Calculated properties

r2SCAN predicts that BeCa<sub>2</sub>Ge<sub>2</sub>O<sub>7</sub> [P-42<sub>1</sub>m] has an electron DOS mass m<sub>de</sub> of 0.47 m_0, an effective density of states in the conduction band at 300 K of 8e+18 per cm³, an energy distance from the lowest conduction band to the next of 1.96 eV, a hole effective mass m<sub>h</sub>* of 4.3 m_0, a density-of-states mass m<sub>d</sub>* for holes of 13 m_0 and an effective DOS N<sub>v</sub> (T = 300 K) of 1.2e+21 per cm³.
r²SCAN+rVV10 gives GdLa<sub>3</sub>O [Pm-3m] a Gd 4f orbital occupancy per atom of 7.0, an E<sub>F</sub>-referenced center of mass of the occupied Gd 4f partial DOS of -5.40 eV, an O 2p orbital occupancy per atom of 4.7 and an E<sub>F</sub>-referenced center of mass of the occupied O 2p partial DOS of -4.81 eV.